Simulation summary

1. dissociative electron attachment to gas-phase HfCl₄(PH₃) producing HfCl₄⁻ and PH₃: PBE0-D3(BJ)//ωB97X-D3(BJ) (remark: not checked against measurements) thermodynamic threshold energy at 0 K -0.67 eV
2. Zn(OAc)⁻/ZnCl(OAc) DEA channel (gas phase, Cl atom loss with anion rearrangement): r2SCAN-D4//ωB97X-D3(BJ) (remark: not checked against measurements) thermodynamic threshold energy at 0 K 2.72 eV
3. gas-phase dissociative ionization e⁻ + Ru(acac)2 → Ru(acac)⁺ + acac + 2 e⁻, acac: acetylacetonato: B2GP-PLYP-D3(BJ)//ωB97X-D3(BJ) (remark: not checked against measurements) thermodynamic threshold energy at 0 K 11.18 eV
4. gas-phase dissociative electron attachment e⁻ + iPrCpH → C5H5⁻ (SMILES [C]1=CC=CC1) + iPr, parent molecule: 1-isopropylcyclopentadiene: ωB97M-V//ωB97X-D3(BJ) (remark: not checked against measurements) thermodynamic threshold energy at 0 K 3.20 eV
5. dissociative ionization of gaseous CoI₃ into CoI₂ + I⁺ + 2 e⁻ by electron impact: r2SCAN-D4//ωB97X-D3(BJ) (remark: not checked against measurements; includes a large, rough spin-orbit shift) thermodynamic threshold energy at 0 K 11.96 eV
6. gas-phase dissociative electron attachment e⁻ + MnCp → Mn + Cp⁻: ωB97M-V//ωB97X-D3(BJ) (remark: not checked against measurements) thermodynamic threshold energy at 0 K 0.40 eV
7. dissociative electron capture by Sr(O₂CH) to form Sr + O₂CH⁻ in the gas phase: r2SCAN-D4//ωB97X-D3(BJ) (remark: not checked against measurements) thermodynamic threshold energy at 0 K 1.59 eV
8. gas-phase electron-impact dissociative ionization In(NCO)₃ + e⁻ → NCO⁺ + In(NCO)₂ + 2e⁻: ωB97M-V//ωB97X-D3(BJ) (remark: not checked against measurements) thermodynamic threshold energy at 0 K 15.21 eV
9. gas-phase ion-pair formation e⁻ + Ni(dmap) → Ni⁻ + dmap⁺ (rearranged) + e⁻, dmap: 1-dimethylamino-2-propoxo: B2GP-PLYP-D3(BJ)//ωB97X-D3(BJ) (remark: not checked against measurements; the double hybrid and the other functionals disagree; spin-contaminated; an electronic state is unsure) thermodynamic threshold energy at 0 K 6.44 eV
10. gas-phase DI channel e⁻ + CrO₂F₂ → 2e⁻ + CrO₂F⁺ + F: PBE0-D3(BJ)//ωB97X-D3(BJ) (remark: not checked against measurements) thermodynamic threshold energy at 0 K 15.28 eV
11. dissociative ionization of gaseous AlH₂(SiH₃) into AlH(SiH₃) + H⁺ + 2 e⁻ by electron impact: B2GP-PLYP-D3(BJ)//ωB97X-D3(BJ) (remark: not checked against measurements) thermodynamic threshold energy at 0 K 16.99 eV
12. gas-phase dissociative ionization e⁻ + MoO2(acac)2 → MoO2(acac)⁺ + acac + 2 e⁻, acac: acetylacetonato: PBE0-D3(BJ)//ωB97X-D3(BJ) (remark: not checked against measurements) thermodynamic threshold energy at 0 K 10.17 eV